Computed values

| Compound | Space group | Case | Functional | Remark | Result |
|---|---|---|---|---|---|
| (010) β-lithium orthovanadate surface | - | - | DFT-r2SCAN | - | ionization potential (IP) 6.5 eV |
| YSc2O4 | Cmcm | - | r2SCAN+rVV10 | - | bulk modulus 188 GPa |
| Cu2CdSnTe2S2 | C2 | - | DFT-r2SCAN | - | volume 25 Å^3/atom |
| (130) ordered Hg$_{0.8}$Cd$_{0.2}$Se surface | #82 | - | DFT-r2SCAN | - | surface energy per unit area 0.3 J/m² |
| Ho$_2$Rh$_3$Ga$_5$ | #72 | - | DFT-r2SCAN | 4f levels left out | theoretical E$_{gap}$ 0.0 eV |
| (101) LiAg$_7$Mg$_{16}$Ga$_8$Te$_{32}$ surface | #121 | - | DFT-r2SCAN | - | surface energy per unit area 0.4 J/m² |
| Ba3Lu2O6 | I4/mmm | - | DFT-r2SCAN | - | volume 18 Å^3/atom |
| La3AuN | Pnma, #62 | neutral nitrogen vacancy defect, under nitrogen-rich conditions | DFT-r2SCAN | - | E$_{form}$ 3.5 eV |